Simulation summary

r²SCAN+rVV10 run on MoCl5 adsorbed at the bare (001) face of monoclinic HfO2, associative (non-dissociative) adsorption at 0.95 nm⁻² (remark: the surface is metastable, as it has a lower form) finished: net QTAIM charge of the adsorbate = -0.46 e, ΔE_vac on adsorption = 0.13 eV, absolute value of the Hirshfeld magnetic moment on the adsorbate = 1.01 Bohr magnetons